Computed values

| Compound | Symmetry | System | Method | Remark | Result |
|---|---|---|---|---|---|
| tetragonal K2Na2OSe | P4mm, tetragonal | biaxially strained by +0.8% in the (100) plane | DD-r2SCANH | - | calculated smallest direct gap 4.065 eV |
| rhombohedral Pb3SnO6 | R-3, rhombohedral | - | r2SCAN | without LO-TO splitting | highest zone-center phonon frequency 667 cm⁻¹ |